First-principles data

## Cu2CdPb in Fm-3m
GGA-PBE results
electronic density of states near the Fermi level (within about 0.2 eV): 0.314 states/eV per atom
mean Fermi velocity ⟨v$_F$⟩: 11.22 10⁵ m/s

## hcp Co in P63/mmc
GGA-PBE results
lowest optical-branch frequency at the BZ center (negative for an imaginary mode): 150.8 1/cm

## ordered Mg$_2$Ge$_{0.5}$Sn$_{0.5}$O$_4$ in P2/m
GGA-PBEsol results
K$_0$: 143 GPa

## ordered Sn$_{1.5}$Ge$_{0.5}$SiN$_4$ in Pm, (010) plane strained biaxially by -0.75%
PET-OMat-S+D3(BJ) (machine-learned potential) results
cell volume per atom: 13.5 Å³ per atom